Calculated properties

r2SCAN on HSE06 geometries gives a Nb_{Zr}-V_{O} pair in monoclinic zirconium(IV) oxide (P2₁/c, no. 14) (charge 0, spin 1/2, on the O site with 4 Zr at a mean 2.21 Å, about C1 symmetry, nucleus: Zr with 6 O at 2.03 to 2.31 Å, 3.35 Å from the atom with the most spin) (remark: hardly checked against measurements for such a metal; the isotropic part is numerically unsure by about 3 MHz; the isotropic part lacks core polarization; in a test radical the isotropic part was over 25% off the all-electron value) an isotropic ⁹¹Zr hyperfine coupling a of 8.89 MHz.